Task: estimate the ωB97M-V/SMD//B3LYP-D4 result for the first transition state in the aqueous cleavage of the W-O bond of WO2(OH)-OWO2OH (a cluster model of WO3) by acetic acid (3 further explicit waters, etchant at 1 mol/L, a path on which the metal first binds the new group; at this point: W-O forms).
Answer: Wiberg bond order (WBO) of the tungsten–oxygen bond to the leaving group 0.58, intrinsic atomic orbital (IAO) charge on the W center 2.10 e and partial charge on the leaving oxygen from intrinsic atomic orbital analysis -0.83 e

Task: estimate the ωB97M-V/SMD//B3LYP-D4 result for the first intermediate in the aqueous cleavage of the W-O bond of WO2(OH)-OWO2OH (a cluster model of WO3) by F⁻ (3 further explicit waters, etchant at 1 mol/L, a path on which the metal first binds the new group; at this point: with the bond whole and a new group other than water on the metal).
Answer: Wiberg bond order (WBO) of the tungsten–oxygen bond to the leaving group 0.75, intrinsic atomic orbital (IAO) charge on the W center 2.17 e, partial charge on the leaving oxygen from intrinsic atomic orbital analysis -0.83 e and Wiberg bond index of the newly formed W–F bond 0.58

Q: What does ωB97M-V/SMD//B3LYP-D4 give for the second intermediate in the aqueous cleavage of the W-O bond of WO2(OH)-OWO2OH (a cluster model of WO3) by H2O2 (keeping its O-O bond) (3 further explicit waters, etchant at 1 mol/L, a path on which the metal first binds the new group; at this point: with the bond whole and a new group other than water on the metal)?
A: The Wiberg bond order (WBO) of the tungsten–oxygen bond to the leaving group is 0.16, the intrinsic atomic orbital (IAO) charge on the W center is 2.06 e and the partial charge on the leaving oxygen from intrinsic atomic orbital analysis is -0.79 e.

Q: What does ωB97M-V/SMD//B3LYP-D4 give for the first TS of the aqueous WO2(OH)-OWO2OH + HBr reaction (W-O bond breaking, cluster model of WO3) (3 further explicit waters, etchant at 1 mol/L, its parts already together, a path on which the metal first binds the new group; at this point: W-Br forms)?
A: The Wiberg bond order (WBO) of the tungsten–oxygen bond to the leaving group is 0.53, the intrinsic atomic orbital (IAO) charge on the W center is 2.10 e, the partial charge on the leaving oxygen from intrinsic atomic orbital analysis is -0.79 e and the Wiberg bond index of the forming W–Br bond is 0.04.

Q: What does ωB97M-V/SMD//B3LYP-D4 give for the transition state in the aqueous cleavage of the W-O bond of WO2(OH)-OWO2OH (a cluster model of WO3) by acid hydrolysis with H3O⁺ (3 further explicit waters, etchant at 1 mol/L, hydrolysis; at this point: W-O breaks)?
A: The Wiberg bond order (WBO) of the tungsten–oxygen bond to the leaving group is 0.04, the intrinsic atomic orbital (IAO) charge on the W center is 2.09 e and the partial charge on the leaving oxygen from intrinsic atomic orbital analysis is -0.77 e.

Task: estimate the ωB97M-V/SMD//B3LYP-D4 result for the second transition state in the aqueous cleavage of the W-O bond of WO2(OH)-OWO2OH (a cluster model of WO3) by H2O2 (keeping its O-O bond) (3 further explicit waters, etchant at 1 mol/L, a path on which the metal first binds the new group; at this point: H transfer).
Answer: Wiberg bond order (WBO) of the tungsten–oxygen bond to the leaving group 0.22, intrinsic atomic orbital (IAO) charge on the W center 2.05 e and partial charge on the leaving oxygen from intrinsic atomic orbital analysis -0.82 e

Q: What does ωB97M-V/SMD//B3LYP-D4 give for the first intermediate in the aqueous cleavage of the W-O bond of WO2(OH)-OWO2OH (a cluster model of WO3) by acetic acid (3 further explicit waters, etchant at 1 mol/L, a path on which the metal first binds the new group; at this point: with the bond whole and a new group other than water on the metal)?
A: The Wiberg bond order (WBO) of the tungsten–oxygen bond to the leaving group is 0.60, the intrinsic atomic orbital (IAO) charge on the W center is 2.06 e and the partial charge on the leaving oxygen from intrinsic atomic orbital analysis is -0.82 e.

Task: estimate the ωB97M-V/SMD//B3LYP-D4 result for the second transition state in the aqueous cleavage of the W-O bond of WO2(OH)-OWO2OH (a cluster model of WO3) by HO2⁻ (keeping its O-O bond) (3 further explicit waters, etchant at 1 mol/L, a path on which the metal first binds the new group; at this point: H transfer).
Answer: Wiberg bond order (WBO) of the tungsten–oxygen bond to the leaving group 0.64, intrinsic atomic orbital (IAO) charge on the W center 2.09 e and partial charge on the leaving oxygen from intrinsic atomic orbital analysis -0.87 e

Task: estimate the ωB97M-V/SMD//B3LYP-D4 result for the second transition state in the aqueous cleavage of the W-O bond of WO2(OH)-OWO2OH (a cluster model of WO3) by Cl⁻ (3 further explicit waters, etchant at 1 mol/L, a path on which the metal first binds the new group; at this point: H transfer).
Answer: Wiberg bond order (WBO) of the tungsten–oxygen bond to the leaving group 0.29, intrinsic atomic orbital (IAO) charge on the W center 1.95 e and partial charge on the leaving oxygen from intrinsic atomic orbital analysis -0.86 e